Q: What does RPA@r2SCAN give for tetragonal NbMoW$_{2}$ (P4/mmm)?
A: The mixing energy relative to NbW$_{3}$ and NbMo$_{3}$ in the P4/mmm structure is 19.71 meV atom⁻¹.